Computed values

RuCo3Si8 [R-3m] | DFT (LDA) | near-Fermi-level density of states (DOS, window half-width ≈ 0.4 eV): 0.347 states/eV per atom
MoReS3Se [Pmm2], ε_[010] = +0.8%, uniaxial | optB88-vdW | near-Fermi-level density of states (DOS, window half-width ≈ 0.4 eV): 0.441 states/eV per atom
Ta2NbP3 [Ima2] | BLYP (remark: doubtful) | near-Fermi-level density of states (DOS, window half-width ≈ 0.4 eV): 0.368 states/eV per atom
Ag2InGaTe4 [Aem2] | DFT-PBE | near-Fermi-level density of states (DOS, window half-width ≈ 0.4 eV): 0.113 states/eV per atom | total energy with respect to the I-4-ordered phase: 30.95 meV/atom